First-principles data

compound, case, theory, restoring force F acting on the recoiling Zn atom at 11.55 fs [eV/Å], restoring force F acting on the recoiling Zn atom at 22.68 fs [eV/Å], restoring force F acting on the recoiling Zn atom at 35.76 fs [eV/Å], restoring force F acting on the recoiling Zn atom at 51.78 fs [eV/Å], restoring force F acting on the recoiling Zn atom at 72.76 fs [eV/Å], restoring force F acting on the recoiling Zn atom at 102.76 fs [eV/Å]
unterminated wurtzite-phase ZnO(10-10), "recoil ejection of Zn from the surface, kick 25° from the outward normal at a random open azimuth to the Zn atom, which has 3 Zn-O bonds to the surface and lies 0.34 Å below the highest atom, 1.34 nm² cell at 0 K, one trajectory after a recoil of 9.671 eV", r2SCAN molecular dynamics, 2.30, 3.82, 3.32, 2.51, 2.07, 0.57